DFT results

2H-TaSe₂ [P6₃/mmc, #194], +1.6% strain along the [11̄00] axis, no transverse cell relaxation by r²SCAN+D3(BJ) => DOS within ~0.2 eV of E_F 0.791 states/eV per atom, energy difference ΔE with respect to the unstrained lattice 2.901 meV/atom, uniaxial stress (tension positive) 2.596 GPa
V₃S₂ [I4/mmm, #139], fixed Ta₃S₂ cell by HSE06 => DOS within ~0.2 eV of E_F 0.777 states/eV per atom
ordered Zr₀.₅Ti₀.₅SeTe [P3m1, #156], uniaxially strained by -0.5% along [112̄0] by r²SCAN+D3(BJ) => DOS within ~0.2 eV of E_F 0.281 states/eV per atom, energy difference ΔE with respect to the unstrained lattice 0.197 meV/atom, uniaxial stress (tension positive) -0.397 GPa
NbRuMo₄ [Cmmm, #65] by r2SCAN => DOS within ~0.2 eV of E_F 0.821 states/eV per atom, direction-averaged Drude plasma frequency 6.357 eV, orientation-averaged ρλ product 7.162 10⁻¹⁶ Ω m²
LuTiSn [P4/nmm] by LDA => DOS within ~0.2 eV of E_F 0.909 states/eV per atom
CrSn₂ [P6₂22, #180] by r²SCAN+rVV10 (remark: not the ground state) => DOS within ~0.2 eV of E_F 0.577 states/eV per atom, spin polarization near E_F -1.73 %, largest local magnetic moment (spin contribution) 3.906 μ_B
ordered Hf₀.₅Ti₀.₅Mo [P4/mmm, #123] by r2SCAN => DOS within ~0.2 eV of E_F 1.581 states/eV per atom, mean Fermi velocity ⟨v_F⟩ 3.832 10⁵ m/s, direction-averaged Drude plasma frequency 7.043 eV, Drude ħω_p (ab-plane component) 7.001 eV, c-axis unscreened plasma energy 7.124 eV, orientation-averaged ρλ product 4.979 10⁻¹⁶ Ω m²
BaLaCd₂Sn₂ [P3̄m1, #164], fixed BaLaAu₂Sn₂ cell by HSE06 => DOS within ~0.2 eV of E_F 0.401 states/eV per atom
NaNS₃ [R3̄c, #167] by LDA => DOS within ~0.2 eV of E_F 0.107 states/eV per atom
CdCuSb2 [Amm2], on the lattice of AuCuSb2 by MS-PBEl => DOS within ~0.2 eV of E_F 0.312 states/eV per atom, mean Fermi velocity ⟨v_F⟩ 10.84 10⁵ m/s
ZrRu₂Zn [P4/mmm, #123] by BLYP => DOS within ~0.2 eV of E_F 1.190 states/eV per atom, mean Fermi velocity ⟨v_F⟩ 2.895 10⁵ m/s
ScZr₃C [Pm3̄m, #221] by SOGGA11 => DOS within ~0.2 eV of E_F 1.083 states/eV per atom